aqueous conversion of [Ta(CHO2)(OH)4(H2O)] (distorted octahedral, singlet, ligand bound by 1 carboxyl O) to [Ta(CHO2)(OH)4] (octahedral, singlet, ligand bound by 2 carboxyl O), balanced by liquid water; ligand, in any protonation state: formate by PBE0-D3(BJ)/SMD//B3LYP-D4 with no outer waters (remark: not checked against measurements) → ΔG° at 25 °C 15.5 kJ/mol